Calculated properties

GGA-PBEsol predicts that C at the asymmetric 61.9° grain boundary (1 -5 5)/(-7 -1 1) (Σ17) in fluorite CoSi2 (lowest arrangement found, 3.96 solute atoms per nm²) (remark: not checked against measurements; a lower structure may exist) has an average segregation energy per solute atom relative to the most stable site in bulk CoSi2 (negative if bound) of -1.46 eV.